| Compound | Space group | Theory | Result |
|---|---|---|---|
| Ti5Ni3Si8 | Pm | GGA-PBE | DOS within ~0.4 eV of EF 0.519 states/eV per atom |
| BaSr3O2I4 | Cm, #8 | GGA-PBE | formation energy per atom -2.24 eV per atom |